Relaxed structures from a DFT study of these cases:
- solid Hf(C6H6NO)2(OtBu)2 (C6H6NO has SMILES [O-]Cc1ccccn1); molecular crystal, hypothetical packing copied from the Ti analogue
- gaseous Hf(C6H6NO)2(OtBu)2 (C6H6NO has SMILES [O-]Cc1ccccn1); hypothetical packing copied from the Ti analogue

They can include metastable forms, forms that only their symmetry keeps from distorting, and reference structures, such as a clean host or a free molecule. Many lattices were held, and may come from another functional.

The crystal (HfC20H30N2O4), relaxed in rev-vdW-DF2 with the lattice free:
{"group": "P2_1/c", "cell": {"a": 15.2, "b": 17.953, "c": 16.576, "beta": 101.86}, "sites": [["C", "4e", 0.0016, 0.2314, 0.7623], ["C", "4e", 0.0026, 0.2274, 0.9071], ["C", "4e", 0.0051, 0.6429, 0.9291], ["C", "4e", 0.0185, 0.5053, 0.8938], ["C", "4e", 0.0189, 0.5571, 0.15], ["C", "4e", 0.0287, 0.0724, 0.6165], ["C", "4e", 0.0438, 0.7407, 0.6737], ["C", "4e", 0.0874, 0.0936, 0.1597], ["C", "4e", 0.0916, 0.2035, 0.9206], ["C", "4e", 0.1025, 0.5508, 0.2038], ["C", "4e", 0.1319, 0.1934, 0.8528], ["C", "4e", 0.1446, 0.0183, 0.7117], ["C", "4e", 0.1539, 0.6945, 0.4291], ["C", "4e", 0.1838, 0.1188, 0.1965], ["C", "4e", 0.1838, 0.5569, 0.4397], ["C", "4e", 0.2031, 0.1133, 0.2908], ["C", "4e", 0.2158, 0.6338, 0.4745], ["C", "4e", 0.2174, 0.6369, 0.5672], ["C", "4e", 0.2256, 0.0637, 0.5078], ["C", "4e", 0.2268, 0.1652, 0.8595], ["C", "4e", 0.2371, 0.6173, 0.8443], ["C", "4e", 0.2512, 0.0711, 0.1622], ["C", "4e", 0.2976, 0.6566, 0.2013], ["C", "4e", 0.3003, 0.1103, 0.5609], ["C", "4e", 0.3389, 0.6309, 0.8602], ["C", "4e", 0.3515, 0.154, 0.506], ["C", "4e", 0.3644, 0.06, 0.6206], ["C", "4e", 0.3735, 0.62, 0.7805], ["C", "4e", 0.3882, 0.5779, 0.9271], ["C", "4e", 0.3887, 0.6875, 0.196], ["C", "4e", 0.3988, 0.508, 0.3412], ["C", "4e", 0.4154, 0.7003, 0.1215], ["C", "4e", 0.4276, 0.5061, 0.5748], ["C", "4e", 0.4309, 0.1339, 0.0438], ["C", "4e", 0.439, 0.0616, 0.8444], ["C", "4e", 0.4406, 0.2398, 0.3009], ["C", "4e", 0.4722, 0.5688, 0.6119], ["C", "4e", 0.4723, 0.0623, 0.0817], ["C", "4e", 0.473, 0.228, 0.2294], ["C", "4e", 0.4981, 0.2267, 0.3771], ["H", "4e", 0.0168, 0.1103, 0.3572], ["H", "4e", 0.018, 0.6309, 0.9965], ["H", "4e", 0.0292, 0.7358, 0.5403], ["H", "4e", 0.0299, 0.7427, 0.8019], ["H", "4e", 0.0385, 0.1282, 0.1835], ["H", "4e", 0.0722, 0.656, 0.9155], ["H", "4e", 0.0736, 0.0993, 0.092], ["H", "4e", 0.0768, 0.0349, 0.1751], ["H", "4e", 0.0835, 0.6869, 0.4348], ["H", "4e", 0.0837, 0.5026, 0.9361], ["H", "4e", 0.1139, 0.5461, 0.4453], ["H", "4e", 0.114, 0.7413, 0.1872], ["H", "4e", 0.1296, 0.1936, 0.9832], ["H", "4e", 0.1355, 0.598, 0.2393], ["H", "4e", 0.1505, 0.6252, 0.5803], ["H", "4e", 0.157, 0.1497, 0.3161], ["H", "4e", 0.1571, 0.6937, 0.3633], ["H", "4e", 0.1761, 0.1014, 0.4703], ["H", "4e", 0.1775, 0.7496, 0.4542], ["H", "4e", 0.1874, 0.5542, 0.3742], ["H", "4e", 0.1912, 0.03, 0.5476], ["H", "4e", 0.1945, 0.0559, 0.3113], ["H", "4e", 0.202, 0.6579, 0.7989], ["H", "4e", 0.2092, 0.0278, 0.7535], ["H", "4e", 0.2127, 0.6241, 0.902], ["H", "4e", 0.2199, 0.5608, 0.8203], ["H", "4e", 0.2266, 0.5124, 0.4728], ["H", "4e", 0.2311, 0.1088, 0.8884], ["H", "4e", 0.2393, 0.6926, 0.5916], ["H", "4e", 0.2394, 0.0773, 0.0946], ["H", "4e", 0.2444, 0.0117, 0.1766], ["H", "4e", 0.245, 0.6906, 0.1606], ["H", "4e", 0.2525, 0.0261, 0.4664], ["H", "4e", 0.2651, 0.5956, 0.6002], ["H", "4e", 0.2725, 0.1312, 0.3166], ["H", "4e", 0.273, 0.201, 0.9041], ["H", "4e", 0.2916, 0.5998, 0.1732], ["H", "4e", 0.3045, 0.1904, 0.464], ["H", "4e", 0.3205, 0.089, 0.1887], ["H", "4e", 0.3269, 0.0291, 0.6601], ["H", "4e", 0.3293, 0.5175, 0.3093], ["H", "4e", 0.3381, 0.6576, 0.732], ["H", "4e", 0.3592, 0.5106, 0.5387], ["H", "4e", 0.3614, 0.5832, 0.9837], ["H", "4e", 0.3634, 0.5622, 0.7582], ["H", "4e", 0.3687, 0.6907, 0.0627], ["H", "4e", 0.3723, 0.239, 0.7963], ["H", "4e", 0.3765, 0.1508, 0.076], ["H", "4e", 0.3806, 0.5195, 0.9061], ["H", "4e", 0.3837, 0.1162, 0.4682], ["H", "4e", 0.3971, 0.1228, 0.9789], ["H", "4e", 0.3985, 0.0195, 0.5874], ["H", "4e", 0.4002, 0.1088, 0.8144], ["H", "4e", 0.404, 0.1892, 0.5432], ["H", "4e", 0.4159, 0.0939, 0.6608], ["H", "4e", 0.4319, 0.24, 0.1686], ["H", "4e", 0.4384, 0.6229, 0.6051], ["H", "4e", 0.4459, 0.6326, 0.7911], ["H", "4e", 0.4603, 0.5915, 0.9421], ["H", "4e", 0.4773, 0.2389, 0.4351], ["Hf", "4e", 0.176, 0.1983, 0.6725], ["Hf", "4e", 0.376, 0.6873, 0.3853], ["N", "4e", 0.0879, 0.2086, 0.7753], ["N", "4e", 0.1089, 0.0786, 0.6686], ["N", "4e", 0.4417, 0.5687, 0.3775], ["N", "4e", 0.4431, 0.7024, 0.2692], ["O", "4e", 0.0548, 0.2016, 0.5917], ["O", "4e", 0.1943, 0.194, 0.1744], ["O", "4e", 0.2513, 0.1634, 0.7831], ["O", "4e", 0.26, 0.1617, 0.6072], ["O", "4e", 0.2845, 0.6551, 0.2821], ["O", "4e", 0.3045, 0.6467, 0.4624], ["O", "4e", 0.3554, 0.7053, 0.888], ["O", "4e", 0.4957, 0.1896, 0.0482]]}

A free molecule (20 C, 30 H, 1 Hf, 2 N and 4 O atoms), relaxed in rev-vdW-DF2:
57
pbc="F F F"
H 2.696 3.032 -4.362
H -2.033 -3.881 -4.4
H 4.004 1.131 -3.353
H -3.424 -1.916 -3.661
H 0.38 3.491 -3.511
H 0.163 -4.301 -3.262
H 2.914 -0.234 -1.526
H -2.533 -0.449 -1.807
H -0.986 3.108 -1.105
H -1.671 1.994 -2.303
H 1.258 -3.772 -0.738
H 2.082 -2.749 -1.932
H -1.43 -0.145 3.874
H -3.219 -0.113 3.93
H -2.337 0.901 2.748
H -2.342 -3.377 2.181
H -3.239 -2.703 3.574
H -1.449 -2.663 3.551
H -3.579 -0.114 0.799
H -4.538 -1.135 1.916
H -3.614 -1.889 0.585
H 3.693 0.36 2.36
H 4.155 2.088 2.437
H 3.785 1.325 0.863
H 0.664 3.305 1.48
H 2.03 3.052 0.354
H 2.301 3.89 1.909
H 0.553 1.99 3.648
H 2.204 2.502 4.114
H 1.797 0.762 4.008
O -1.175 1.146 -0.473
O 1.404 -1.771 -0.231
O -1.215 -1.108 1.424
O 1.255 0.735 1.426
C 2.262 2.416 -3.571
C -1.686 -3.222 -3.602
C 2.993 1.361 -3.015
C -2.462 -2.131 -3.196
C 0.979 2.673 -3.103
C -0.468 -3.457 -2.975
C 2.404 0.603 -2.011
C -1.982 -1.317 -2.179
C 0.453 1.868 -2.087
C -0.052 -2.595 -1.954
N 1.16 0.854 -1.56
N -0.801 -1.546 -1.573
C -0.92 2.061 -1.48
C 1.246 -2.754 -1.192
C -2.343 -0.072 3.263
C -2.354 -2.571 2.931
C -3.607 -1.078 1.33
C 3.509 1.355 1.928
C 1.741 3.079 1.417
C 1.624 1.75 3.555
C -2.372 -1.207 2.232
C 2.027 1.722 2.076
Hf 0.097 -0.283 0.25

A free molecule (20 C, 30 H, 1 Hf, 2 N and 4 O atoms), relaxed in rev-vdW-DF2:
57
pbc="F F F"
H 4.201 -3.771 1.918
H -4.128 -3.853 2.576
H 3.489 -1.975 3.534
H -3.481 -4.084 0.153
H 3.096 -3.88 -0.332
H -3.139 -1.976 3.916
H 1.683 -0.362 2.809
H -1.853 -2.412 -0.815
H 1.865 -2.06 -2.056
H 0.606 -3.128 -1.405
H -2.146 0.586 3.364
H -0.789 -0.453 3.838
H -1.178 3.159 -2.427
H -2.264 2.629 -3.748
H -0.861 1.622 -3.278
H -4.183 1.915 -0.539
H -4.285 2.791 -2.095
H -3.143 3.335 -0.829
H -3.727 -0.257 -1.74
H -2.325 -0.392 -2.843
H -3.776 0.534 -3.343
H 1.764 3.093 -2.226
H 3.183 3.943 -1.542
H 1.578 4.1 -0.764
H 3.373 1.725 1.541
H 2.517 3.288 1.458
H 4.147 3.123 0.736
H 3.627 0.306 -0.519
H 4.397 1.637 -1.43
H 2.927 0.842 -2.073
O 0.192 -1.094 -1.311
O -0.505 0.654 2.105
O -1.67 1.138 -0.797
O 1.305 1.557 -0.121
C 3.423 -3.054 1.646
C -3.428 -3.151 2.117
C 3.031 -2.059 2.548
C -3.071 -3.285 0.771
C 2.812 -3.118 0.399
C -2.881 -2.113 2.863
C 2.039 -1.168 2.162
C -2.176 -2.373 0.228
C 1.822 -2.183 0.079
C -1.989 -1.231 2.246
N 1.449 -1.232 0.952
N -1.647 -1.368 0.953
C 1.099 -2.138 -1.25
C -1.338 -0.059 2.95
C -1.654 2.284 -2.897
C -3.6 2.452 -1.302
C -3.125 0.279 -2.491
C 2.253 3.408 -1.291
C 3.188 2.61 0.91
C 3.431 1.183 -1.155
C -2.507 1.536 -1.865
C 2.535 2.184 -0.411
Hf -0.167 0.318 0.123
